First-principles data

r²SCAN+D4 run on hexagonal Mo2Si3As3SeS3(11-25) surface (P-6, no. 174) (remark: may be polar) finished: surface energy σ = 0.9 J/m2
r²SCAN+rVV10 run on monoclinic TaCs3Sb8(22-1) surface (C2, no. 5) finished: surface energy σ = 0.2 J/m2
r²SCAN+rVV10 run on Ga2OF4 (P-1), (101) surface finished: surface energy σ = 1.0 J/m2
r²SCAN run on tetragonal SnAl2ZnN4(102) surface (I-42m, no. 121) finished: surface energy σ = 2.1 J/m2
r²SCAN run on Pd2Cu11Zn7 (I4/mmm), (001) surface finished: surface energy σ = 1.3 J/m2
r²SCAN run on monoclinic Sn2PdRhLa(102) surface (P21/m, no. 11) finished: surface energy σ = 1.1 J/m2
r²SCAN run on tetragonal BeRe2B2(211) surface (P4/mbm, no. 127) finished: surface energy σ = 2.9 J/m2
r²SCAN run on rhombohedral Ta3ScO6(3-1-21) surface (R-3, no. 148) finished: surface energy σ = 1.1 J/m2
r²SCAN run on CaCoH3 (Pm-3m), (210) surface finished: surface energy σ = 1.3 J/m2
r²SCAN+rVV10 run on Ag3CdIn4 (R-3m), (10-11) surface finished: surface energy σ = 0.6 J/m2
r²SCAN run on monoclinic W6BaBr3Cl11(100) surface (P21, no. 4) finished: surface energy σ = 0.2 J/m2
r²SCAN run on rhombohedral Ni2CoFe4(11-23) surface (R-3m, no. 166) finished: surface energy σ = 2.5 J/m2
r²SCAN+rVV10 run on trigonal MgS2O6Cl2(0001) surface (P-3, no. 147) finished: surface energy σ = 0.1 J/m2
r²SCAN+rVV10 run on rhombohedral PbGeTe2(11-20) surface (R3m, no. 160) finished: surface energy σ = 0.4 J/m2
r²SCAN run on trigonal Bi2Mg2Ba(01-11) surface (P-3m1, no. 164) finished: surface energy σ = 0.4 J/m2
r²SCAN run on hexagonal WTaAs2(20-21) surface (P-6m2, no. 187) finished: surface energy σ = 1.6 J/m2